At the the study of a defect (r2SCAN, against HSE06's band edges) level, H(i) in Ag6SiO4(SO4) [I41/amd] shows a defect's formation energy in mid-gap, under the growth that favours it of 1.11 eV. At the the study of a defect (r2SCAN, against HSE06's band edges) level, H(i) in AgGeSiP3 [Cm] shows a defect's formation energy in mid-gap, under the growth that favours it of 1.50 eV. According to the study of a defect (r2SCAN, against HSE06's band edges), Co(In) in InS [Pnnm] has a defect's formation energy in mid-gap, under the growth that favours it of 1.31 eV. At the the study of a defect (r2SCAN, against HSE06's band edges) level, Zn(i) in X2-Sc2SiO5 shows a defect's formation energy in mid-gap, under the growth that favours it of 1.49 eV and an interstitial's formation energy in mid-gap, from its element of 1.49 eV. At the the study of a defect (r2SCAN+rVV10, against HSE06's band edges, with one trapped carrier's self-interaction removed) level, H(i) in As2O3 [P21] shows a defect's formation energy in mid-gap, under the growth that favours it of 1.48 eV. At the the study of a defect (r2SCAN, against HSE06's band edges) level, interstitial Br in wurtzite CdTe [P63mc] shows a defect's formation energy in mid-gap, under the growth that favours it of 1.85 eV and an interstitial's formation energy in mid-gap, from its element of 0.77 eV. According to the study of a defect (r2SCAN+rVV10, against HSE06's band edges), interstitial N in CdIn4Sb4Se [R3m] has a defect's formation energy in mid-gap, under the growth that favours it of 3.65 eV and an interstitial's formation energy in mid-gap, from its element of 2.62 eV. At the the study of a defect (r2SCAN, against HSE06's band edges) level, interstitial P in BiTaO4 [P-1] shows a defect's formation energy in mid-gap, under the growth that favours it of 1.40 eV and an interstitial's formation energy in mid-gap, from its element of -1.44 eV.